r2SCAN+rVV10 run on bilayer of α-In2Se3 (fourfold side down) on α-In2Se3 (fourfold side up) with its upper layer shifted 5/12 of the cell's long diagonal from AcBbA AbBcA stacking, under a vertical pressure of 1 GPa, sites lettered from the bottom, anions in capitals, AcBbA BcCaB is at 1/3 (remark: not checked against measurements; a layer's own planes slip at some shifts, so it may keep its form only by symmetry) finished: energy (enthalpy) relative to AcBbA BcCaB stacking = 13.82 meV per unit cell, interlayer gap Δz between the interfacial atomic planes = 2.991 Å, potential step (top vacuum minus bottom vacuum) = 1.8 mV